DFT results

MACE-MPA-0 (machine-learned potential) gives PtNi3Si8 [R-3m] a lowest optical phonon at the zone centre (negative if imaginary) of 27.33 cm⁻¹.

PBE+D3(BJ) predicts that W3MoS8 [P-6m2] ((0001) in-plane biaxial strain of -1.5%) has a lowest optical phonon at the zone centre (negative if imaginary) of 21.38 cm⁻¹, a mean electronic relative permittivity of 11.80 and a long-wavelength refractive index (mean over directions) of 3.435.